Q: What does binary-encounter-Bethe (BEB) theory on G0W0 levels//ωB97X-D3(BJ) give for gaseous SiMeI (name: iodo(methyl)silicon) (remark: not checked against measurements)?
A: The total cross section for ionization by electron impact at 70 eV is 12.6 Å², the total cross section for ionization by electron impact at 100 eV is 11.6 Å², the total cross section for ionization by electron impact at 200 eV is 8.43 Å², the total cross section for ionization by electron impact at 500 eV is 4.63 Å² and the total cross section for ionization by electron impact at 1000 eV is 2.73 Å².

Task: estimate the binary-encounter-Bethe (BEB) theory on G0W0 levels//ωB97X-D3(BJ) result for gaseous PH(iPr) (name: hydrido(isopropyl)phosphorus) (remark: not checked against measurements).
Answer: total cross section for ionization by electron impact at 70 eV 13.1 Å², total cross section for ionization by electron impact at 100 eV 12.5 Å², total cross section for ionization by electron impact at 200 eV 9.59 Å², total cross section for ionization by electron impact at 500 eV 5.47 Å² and total cross section for ionization by electron impact at 1000 eV 3.28 Å²

Q: What does binary-encounter-Bethe (BEB) theory on G0W0 levels//ωB97X-D3(BJ) give for gaseous Te(NH2)2 (name: diamidotellurium) (remark: not checked against measurements)?
A: The total cross section for ionization by electron impact at 70 eV is 11.2 Å², the total cross section for ionization by electron impact at 100 eV is 10.6 Å², the total cross section for ionization by electron impact at 200 eV is 8.11 Å², the total cross section for ionization by electron impact at 500 eV is 4.63 Å² and the total cross section for ionization by electron impact at 1000 eV is 2.77 Å².

Q: What does binary-encounter-Bethe (BEB) theory on G0W0 levels//ωB97X-D3(BJ) give for gaseous C6H5Br (name: bromobenzene) (remark: not checked against measurements)?
A: The total cross section for ionization by electron impact at 70 eV is 17.9 Å², the total cross section for ionization by electron impact at 100 eV is 17.1 Å², the total cross section for ionization by electron impact at 200 eV is 13.3 Å², the total cross section for ionization by electron impact at 500 eV is 7.68 Å² and the total cross section for ionization by electron impact at 1000 eV is 4.62 Å².